Calculated properties

Compound & System & Functional & Remark & Result \\
\hline
gas-phase oxidative addition RhCp + H2S → RhHCp(SH) & - & r2SCAN-D4//ωB97X-D3(BJ) & the same calculation in ωB97M-V missed its lab check on transition metals' reaction enthalpies & reaction enthalpy at 298 K -246.1 kJ/mol \\
gas-phase protolysis MoO2(acac)2 + H2O2 → MoO2(acac)(OOH) + Hacac & Hacac: acetylacetone (enol), acac: acetylacetonate & PBE0-D3(BJ)//ωB97X-D3(BJ) & the same calculation in ωB97M-V missed its lab check on transition metals' reaction enthalpies & reaction enthalpy at 298 K 21.7 kJ/mol \\
the gas-phase protolysis GeH4 + (CH3)3CNH2 → GeH3NHC(CH3)3 + H2 & - & CCSD(T)//ωB97X-D3(BJ) & - & reaction enthalpy at 298 K 9.3 kJ/mol \\
the gas-phase oxidative addition RhCp + PH3 → RhH(PH2)Cp & - & CCSD(T)//ωB97X-D3(BJ) & the same calculation in ωB97M-V missed its lab check on transition metals' reaction enthalpies & reaction enthalpy at 298 K -214.4 kJ/mol \\
gas-phase abstraction from Sn(CH$_{3}$)$_{4}$ by atomic hydrogen to form Sn(CH$_{2}$)(CH$_{3}$)$_{3}$ and H$_{2}$ & - & PBE0-D3(BJ)//ωB97X-D3(BJ) & - & reaction enthalpy at 298 K 1.2 kJ/mol \\
protolytic cleavage of a ligand from MoF$_{5}$ by (CH$_{3}$)$_{3}$CNH$_{2}$ yielding Mo((CH$_{3}$)$_{3}$CNH)F$_{4}$ and HF in the gas phase & - & PBE0-D3(BJ)//ωB97X-D3(BJ) & the same calculation in ωB97M-V missed its lab check on transition metals' reaction enthalpies & reaction enthalpy at 298 K -49.7 kJ/mol \\
the gas-phase ligand exchange SnCl4 + SiF4 → SnCl3F + SiClF3 & - & ωB97M-V//ωB97X-D3(BJ) & not checked against measurements & reaction enthalpy at 298 K 84.1 kJ/mol; Gibbs energy of reaction at 100 °C and 1 bar 74.4 kJ/mol; Gibbs energy of reaction at 200 °C and 1 bar 71.5 kJ/mol; Gibbs energy of reaction at 300 °C and 1 bar 68.7 kJ/mol; Gibbs energy of reaction at 400 °C and 1 bar 65.7 kJ/mol \\
gas-phase ligand exchange Mo((CH3)3CN)2Cl2 + SiH3N(CH3)2 → Mo((CH3)3CN)2(N(CH3)2)Cl + SiH3Cl & - & r2SCAN-D4//ωB97X-D3(BJ) & not checked against measurements & reaction enthalpy at 298 K 2.4 kJ/mol \\
gas-phase conversion of InCl$_{3}$ to InBrCl$_{2}$ via protonolysis by HBr with release of HCl & - & CCSD(T)//ωB97X-D3(BJ) & - & reaction enthalpy at 298 K -19.7 kJ/mol \\
gas-phase conversion of MoOCl$_{2}$I$_{2}$ to MoOClI$_{3}$ via protonolysis by HI with release of HCl & - & PBE0-D3(BJ)//ωB97X-D3(BJ) & the same calculation in ωB97M-V missed its lab check on transition metals' reaction enthalpies & reaction enthalpy at 298 K -14.4 kJ/mol \\
gas-phase oxidative addition Ru(Me-amd)2(CO) + N2H4 → Ru(Me-amd)2(NH2)2(CO) & Me-amd: N,N'-dimethylacetamidinate & ωB97M-V//ωB97X-D3(BJ) & this method missed its lab check on transition metals' reaction enthalpies; a species has a lower, rearranged form & reaction enthalpy at 298 K 2.7 kJ/mol; Gibbs energy of reaction at 100 °C and 1 bar 77.6 kJ/mol; Gibbs energy of reaction at 200 °C and 1 bar 95.4 kJ/mol; Gibbs energy of reaction at 300 °C and 1 bar 112.4 kJ/mol; Gibbs energy of reaction at 400 °C and 1 bar 128.8 kJ/mol \\
insertion channel of the gas-phase SiHCl + TiF$_{4}$ reaction leading to Ti(SiHClF)F$_{3}$ & - & r2SCAN-D4//ωB97X-D3(BJ) & the same calculation in ωB97M-V missed its lab check on transition metals' reaction enthalpies & reaction enthalpy at 298 K -129.4 kJ/mol \\
the gas-phase abstraction RuH2(PF3)4 + OH → RuH(PF3)4 + H2O & - & PBE0-D3(BJ)//ωB97X-D3(BJ) & the same calculation in ωB97M-V missed its lab check on transition metals' reaction enthalpies & reaction enthalpy at 298 K -171.6 kJ/mol \\
gas-phase ligand-exchange reaction SnH$_{3}$(CH$_{3}$) + AlH$_{3}$ → SnH$_{4}$ + AlH$_{2}$(CH$_{3}$) & - & ωB97M-V//ωB97X-D3(BJ) & not checked against measurements & reaction enthalpy at 298 K -23.4 kJ/mol; Gibbs energy of reaction at 100 °C and 1 bar -26.2 kJ/mol; Gibbs energy of reaction at 200 °C and 1 bar -26.6 kJ/mol; Gibbs energy of reaction at 300 °C and 1 bar -27.0 kJ/mol; Gibbs energy of reaction at 400 °C and 1 bar -27.4 kJ/mol \\
gas-phase ligand-exchange reaction IrH$_{3}$F$_{3}$ + AlH$_{3}$ → IrH$_{4}$F$_{2}$ + AlH$_{2}$F & - & ωB97M-V//ωB97X-D3(BJ) & not checked against measurements; a species has a lower, rearranged form; strong spin-orbit coupling is left out; a species is a high-lying quartet, not what would really form & reaction enthalpy at 298 K -201.3 kJ/mol; Gibbs energy of reaction at 100 °C and 1 bar -209.3 kJ/mol; Gibbs energy of reaction at 200 °C and 1 bar -211.5 kJ/mol; Gibbs energy of reaction at 300 °C and 1 bar -213.6 kJ/mol; Gibbs energy of reaction at 400 °C and 1 bar -215.8 kJ/mol \\
gas-phase conversion of RhCl(CO)$_{2}$ to RhBr(CO)$_{2}$ via protonolysis by HBr with release of HCl & - & ωB97M-V//ωB97X-D3(BJ) & this method missed its lab check on transition metals' reaction enthalpies & reaction enthalpy at 298 K -17.8 kJ/mol; Gibbs energy of reaction at 100 °C and 1 bar -16.9 kJ/mol; Gibbs energy of reaction at 200 °C and 1 bar -16.6 kJ/mol; Gibbs energy of reaction at 300 °C and 1 bar -16.2 kJ/mol; Gibbs energy of reaction at 400 °C and 1 bar -15.8 kJ/mol \\